Calculated properties

1. AsIn4Se3 (space group I4/mmm, No. 139): r²SCAN phonon-limited resistivity at 300 K along the most conductive direction (r2SCAN, with any spin-orbit correction) 24.57 micro-ohm cm
2. Sc3Ni4Ge4 (scandium nickel germanide) (space group Immm, No. 71): r²SCAN phonon-limited resistivity at 300 K along the most conductive direction (r2SCAN, with any spin-orbit correction) 28.80 micro-ohm cm
3. A15 AsV3 (space group Pm-3n, No. 223): r²SCAN phonon-limited resistivity at 300 K along the most conductive direction (r2SCAN, with any spin-orbit correction) 75.23 micro-ohm cm
4. yttrium dodecaboride (YB12) (space group Fm-3m, No. 225): r²SCAN phonon-limited resistivity at 300 K along the most conductive direction (r2SCAN, with any spin-orbit correction) 8.87 micro-ohm cm
5. C3NZr4 (space group R-3m, No. 166), spin-orbit: if heavy: r²SCAN phonon-limited resistivity at 300 K along the most conductive direction (r2SCAN, with any spin-orbit correction) 11.46 micro-ohm cm, r2SCAN electrical resistivity anisotropy ratio (max/min, including any SOC correction) 1.97, electrical resistivity due to phonon scattering at 77 K in the Ziman approximation, using r2SCAN with any correction for spin-orbit interaction 0.79 micro-ohm cm, (1/ρ)(dρ/dT) of the phonon-limited resistivity at 300 K in r2SCAN with any SOC correction 0.500 % per K, Drude relaxation time at 300 K 18.71 fs, intraband plasma energy at the r2SCAN level 4.37 eV
6. Se4SiY5 (space group I4/m, No. 87): r²SCAN phonon-limited resistivity at 300 K along the most conductive direction (r2SCAN, with any spin-orbit correction) 20.11 micro-ohm cm
7. Nb4GaC2 (niobium gallium carbide) (space group P63/mmc, No. 194), spin-orbit: if heavy: r²SCAN phonon-limited resistivity at 300 K along the most conductive direction (r2SCAN, with any spin-orbit correction) 14.89 micro-ohm cm, r2SCAN electrical resistivity anisotropy ratio (max/min, including any SOC correction) 7.22, electrical resistivity due to phonon scattering at 77 K in the Ziman approximation, using r2SCAN with any correction for spin-orbit interaction 2.22 micro-ohm cm, (1/ρ)(dρ/dT) of the phonon-limited resistivity at 300 K in r2SCAN with any SOC correction 0.420 % per K, Drude relaxation time at 300 K (r2SCAN, with any spin-orbit correction) 18.9 fs, plasma frequency (r2SCAN, with any SOC correction) 3.52 eV
8. Sc2CuSe (space group Cmcm): r²SCAN phonon-limited resistivity at 300 K along the most conductive direction (r2SCAN, with any spin-orbit correction) 28.31 micro-ohm cm
9. La3ZnN (lanthanum zinc nitride) (space group Pnma, No. 62): r²SCAN phonon-limited resistivity at 300 K along the most conductive direction (r2SCAN, with any spin-orbit correction) 121.23 micro-ohm cm
10. intermetallic Nb9Mo7 (space group Pm-3m, No. 221): r²SCAN phonon-limited resistivity at 300 K along the most conductive direction (r2SCAN, with any spin-orbit correction) 5.67 micro-ohm cm
11. ordered YSe0.8S0.2 (space group R-3m, No. 166), spin-orbit: if heavy: r²SCAN phonon-limited resistivity at 300 K along the most conductive direction (r2SCAN, with any spin-orbit correction) 45.28 micro-ohm cm, r2SCAN electrical resistivity anisotropy ratio (max/min, including any SOC correction) 1.20, electrical resistivity due to phonon scattering at 77 K in the Ziman approximation, using r2SCAN with any correction for spin-orbit interaction 9.66 micro-ohm cm, temperature coefficient of the phonon-limited resistivity at 300 K 0.347 % per K, Drude relaxation time at 300 K (r2SCAN, with any spin-orbit correction) 4.0 fs, plasma frequency (r2SCAN, with any SOC correction) 5.08 eV
12. Ti7NbN8 (titanium niobium nitride) (space group Fm-3m, No. 225): r²SCAN phonon-limited resistivity at 300 K along the most conductive direction (r2SCAN, with any spin-orbit correction) 25.85 micro-ohm cm
13. P2SeY3 (space group P-3m1, No. 164): r²SCAN phonon-limited resistivity at 300 K along the most conductive direction (r2SCAN, with any spin-orbit correction) 12.92 micro-ohm cm
14. intermetallic ScMg2Cu (space group I4/mmm, No. 139): r²SCAN phonon-limited resistivity at 300 K along the most conductive direction (r2SCAN, with any spin-orbit correction) 19.50 micro-ohm cm
15. intermetallic CaMg8Pd4 (space group I4/mmm, No. 139): r²SCAN phonon-limited resistivity at 300 K along the most conductive direction (r2SCAN, with any spin-orbit correction) 7.23 micro-ohm cm
16. Sc2ZrN3 (scandium zirconium nitride) (space group P-3m1, No. 164): r²SCAN phonon-limited resistivity at 300 K along the most conductive direction (r2SCAN, with any spin-orbit correction) 14.93 micro-ohm cm
17. aluminum diboride (AlB2) (space group P6/mmm, No. 191): r²SCAN phonon-limited resistivity at 300 K along the most conductive direction (r2SCAN, with any spin-orbit correction) 3.53 micro-ohm cm
18. intermetallic Na2CdIn (space group Pmma, No. 51), spin-orbit: if heavy: r²SCAN phonon-limited resistivity at 300 K along the most conductive direction (r2SCAN, with any spin-orbit correction) 19.27 micro-ohm cm, r2SCAN electrical resistivity anisotropy ratio (max/min, including any SOC correction) 1.19, electrical resistivity due to phonon scattering at 77 K in the Ziman approximation, using r2SCAN with any correction for spin-orbit interaction 4.53 micro-ohm cm, (1/ρ)(dρ/dT) of the phonon-limited resistivity at 300 K in r2SCAN with any SOC correction 0.342 % per K, Drude relaxation time at 300 K (r2SCAN, with any spin-orbit correction) 11.0 fs, plasma frequency (r2SCAN, with any SOC correction) 4.63 eV
19. C3N4Ti8 (space group C2/m, No. 12), spin-orbit: if heavy: r²SCAN phonon-limited resistivity at 300 K along the most conductive direction (r2SCAN, with any spin-orbit correction) 19.41 micro-ohm cm, r2SCAN electrical resistivity anisotropy ratio (max/min, including any SOC correction) 1.19, ρph(77 K) from Ziman's resistivity formula 1.01 micro-ohm cm, (1/ρ)(dρ/dT) of the phonon-limited resistivity at 300 K in r2SCAN with any SOC correction 0.496 % per K, Drude relaxation time at 300 K (r2SCAN, with any spin-orbit correction) 16.2 fs, plasma frequency (r2SCAN, with any SOC correction) 3.76 eV
20. ZrNbSi (space group Pnma): r²SCAN phonon-limited resistivity at 300 K along the most conductive direction (r2SCAN, with any spin-orbit correction) 24.55 micro-ohm cm
21. Zr4N (zirconium nitride) (space group P-3m1, No. 164), spin-orbit: if heavy: r²SCAN phonon-limited resistivity at 300 K along the most conductive direction (r2SCAN, with any spin-orbit correction) 64.73 micro-ohm cm, r2SCAN electrical resistivity anisotropy ratio (max/min, including any SOC correction) 1.67, ρph(77 K) from Ziman's resistivity formula 13.07 micro-ohm cm, (1/ρ)(dρ/dT) of the phonon-limited resistivity at 300 K in r2SCAN with any SOC correction 0.363 % per K, Drude relaxation time at 300 K (r2SCAN, with any spin-orbit correction) 4.5 fs, plasma frequency (r2SCAN, with any SOC correction) 3.81 eV
22. La5Zr3N8 (space group R-3m): r²SCAN phonon-limited resistivity at 300 K along the most conductive direction (r2SCAN, with any spin-orbit correction) 36.77 micro-ohm cm
23. MgIn5S8 (magnesium indium sulfide) (space group F-43m, No. 216): r²SCAN phonon-limited resistivity at 300 K along the most conductive direction (r2SCAN, with any spin-orbit correction) 97.12 micro-ohm cm
24. intermetallic YPd5Al2 (space group I4/mmm, No. 139): r²SCAN phonon-limited resistivity at 300 K along the most conductive direction (r2SCAN, with any spin-orbit correction) 7.97 micro-ohm cm